Simulation summary

We ran r2SCAN meta-GGA on diamond (C) (at T = 600 K) and found that its median mean free path of heat-carrying phonons is 120 nm, its median heat-carrier speed is 9.6 km s⁻¹ and its median lifetime of heat-carrying phonons is 11 ps.
When Rb6Si2O7 (P21/c) is calculated with r2SCAN meta-GGA, the rms displacement u_rms of Rb along [100] at T = 298 K is 0.127 Å, the √⟨u_b²⟩ of Rb at 298 K is 0.124 Å, the rms displacement of Rb along c at 298 K is 0.133 Å, the rms displacement u_rms of Si along [100] at T = 298 K is 0.096 Å, the √⟨u_b²⟩ of Si at 298 K is 0.086 Å and the rms displacement of Si along c at 298 K is 0.094 Å.
When holes in Lu2Ge2O7 (P41212) is calculated with r²SCAN + SOC (remark: The holes are so heavy that they may hop rather than move in bands, which the calculation assumes), the max. power factor/τ (T = 300 K) is 4.6 ×10¹⁰ W/(m K² s), the max. power factor/τ (T = 600 K) is 5.3 ×10¹⁰ W/(m K² s) and the max. power factor/τ (T = 900 K) is 4.9 ×10¹⁰ W/(m K² s).
We ran r2SCAN meta-GGA on CaNiGe (P4/nmm) and found that its highest phonon energy ħω_max is 29 meV.
When EuHfS3 (Pnma) (at 600 K) is calculated with r2SCAN meta-GGA, the single-grain lattice thermal conductivity κ_l (a axis, 100 nm grain) is 1.2 W/(m·K), the single-grain lattice thermal conductivity κ_l (b axis, 100 nm grain) is 1.0 W/(m·K) and the c-axis lattice thermal conductivity of a single 100 nm grain is 1.0 W/(m·K).
When electrons in Sn2Te5 (C2/m) is calculated with r²SCAN + SOC (remark: The undoped crystal's own electrons and holes change the coefficient by 10 μV/K or more up to 10¹⁸ per cm³ at 300 K, up to 10¹⁹ at 600 K and up to 10²⁰ at 900 K, and the second set's often at heavier doping and lower temperature too. Those values, of which some even have their sign reversed, hang on the gap, and on giving electrons and holes the same relaxation time. r2SCAN usually makes a gap too narrow. HSE06 gives these bands a gap of 0.32 eV), the 900 K Seebeck coefficient when doped to 1e+18 carriers per cubic centimeter is 44 uV/K, the 900 K Seebeck coefficient when doped to 1e+19 carriers per cubic centimeter is -57 uV/K, the 900 K Seebeck coefficient when doped to 1e+20 carriers per cubic centimeter is -215 uV/K and the 900 K Seebeck coefficient when doped to 1e+21 carriers per cubic centimeter is -112 uV/K.
When infinite-layer CaCuO2 is calculated with r2SCAN meta-GGA, the phonon band center is 293 cm^-1, the Debye temperature from the mean lattice vibrational frequency is 563 K, the largest phonon band gap is 0 cm^-1, the zero-point energy is 54.6 meV/atom and the constant-volume specific heat (Cv, 298 K) is 0.612 J/(g K).
When electrons in rocksalt BaO is calculated with HSE06 + SOC, the 300 K Seebeck coefficient when doped to 1e+18 carriers per cubic centimeter is -513 uV/K, the 300 K Seebeck coefficient when doped to 1e+19 carriers per cubic centimeter is -316 uV/K, the 300 K Seebeck coefficient when doped to 1e+20 carriers per cubic centimeter is -137 uV/K and the 300 K Seebeck coefficient when doped to 1e+21 carriers per cubic centimeter is -35 uV/K.